At the PBEsol level, B<sub>2</sub>AsP (Cm, monoclinic) shows a heat of formation of -0.21 eV per atom. At the EAM (force field) level, MgPt<sub>5</sub> intermetallic (Cmmm, orthorhombic) shows an average volume per atom of 15.4 Å³/atom.